At the DFT (r2SCAN) level, orthorhombic B4 Fe2 Ir2 Rh1 Y2 [Fmmm] shows an absorption cross section per unit volume of a small sphere in water from 400 to 700 nm of 15 μm²/μm³ and an absorption cross section per unit volume of a small sphere in water from 700 to 1350 nm of 5.3 μm²/μm³. At the r²SCAN+rVV10 level, monoclinic sulfur hexafluoride shows a ΔH_f of -1.96 eV per atom. At the hybrid DFT (HSE06) level, rhombohedral Cl8 Cs1 Np1 Zn2 [R-3] shows a theoretical band-gap energy of 3.88 eV. At the DFT (r2SCAN) level, Ag5Ga4Sn [C2/m] shows an ω_p of 6.27 eV, an RMS Fermi velocity of 9.70 ×10⁵ m/s, a ρ·λ of 12.8 ×10⁻¹⁶ Ω m², a minimum plasma energy ħω_p of 5.30 eV, a maximum plasma frequency of 6.87 eV and a resistivity–mean free path product along the best axis of 10.8 ×10⁻¹⁶ Ω m².